formula  symmetry  case  method  result  lab value
rhombohedral antimony triiodide  -  Pb(Sb), 1 in every 8 substituted  PET-MAD-S 1.6+D3(BJ) (machine-learned potential)  substitutional energy -0.90 eV  -
Cs2PtCl3F3  No. 42  -  PET-MAD-S 1.6 (machine-learned potential)  ΔEf -1.95 eV per atom  -
CdI2 (cadmium iodide)  -  ultrathin sheet  PBE+D4  ionization potential 6.42 eV  -
cuprite (cuprous oxide)  -  Pd(Cu), 1 in every 16 substituted  DFT (PBE)  calculated largest gap near EF 0.214 eV; calculated HOMO-LUMO gap 0.000 eV  undoped Cu2O (cuprite, Pn-3m): band gap = 2.1 eV